Calculated properties

| Crystal | Symmetry | Case | Method | Surface energy [J/m2] |
|---|---|---|---|---|
| CoPt4 | R-3m | (10-11) surface, 9.4 Å film | DFT-PBEsol | 2.24 |
| Al3CuAg (11-20) | P-3m1 | thickness t = 8.4 Å | DFT-PBEsol | 0.95 |